DFT results

Within HSE06, Ta2WSi6 (space group No. 21) is found to have a volume of 14 Å³ per atom.

Ti2ZrZn3 (space group No. 123) (in the Ti2NbZn3 lattice) was studied in HSE06, where its calculated band gap equals 0.0 eV.

Within r2SCAN, K2Au2Se3S (space group Amm2) is found to have an electron effective mass of 0.66 electron masses.

SrHg2In2 (space group No. 139) was studied in rev-vdW-DF2, where its volume equals 28 Å³ per atom.

Within GFN1-xTB (tight binding), Nb6Mo (space group No. 12) is found to have a lowest optical phonon at the zone centre (negative if imaginary) of 94.02 cm⁻¹.

Within HSE06, Zn3Ga2Se6 (space group No. 146) (-1% axial strain in the [0001] direction) is found to have a calculated smallest direct gap of 2.260 eV.

Within r2SCAN, Hf2Ir (space group I4/mcm) is found to have a density of states within about 0.2 eV of the Fermi level of 0.825 states/eV per atom, a Drude plasma energy (mean over directions) of 3.535 eV, a Drude plasma energy (in the basal plane) of 3.721 eV, a Drude plasma energy (along c) of 3.128 eV, a resistivity times mean free path, ρλ (mean over directions) of 14.33 10⁻¹⁶ Ω m² and a resistivity times mean free path, ρλ (in the basal plane) of 13.38 10⁻¹⁶ Ω m².

ordered In2.5Ga0.5PBi2 (space group No. 5) was studied in r2SCAN (remark: without LO-TO splitting), where its highest zone-center phonon equals 296 cm⁻¹.